DFT results

Crystal & Symmetry & Case & Theory & Remark & Engineering shear strain at the peak stress [%] \\
\hline
cobalt aluminide & Pm$\bar{3}$m, #221 & sheared along [001] on (110), cell otherwise free to relax & DFT-r2SCAN & not checked against measurements; run without spin, though a magnetic state lies lower at the highest stress & 28 \\
titanium aluminide & P4/mmm, #123 & L1₀ structure, shear on the (001) plane in the [100] direction, all other stress components relaxed & DFT-PBEsol & not checked against measurements; in r2SCAN an instability sets in before the peak & 21 \\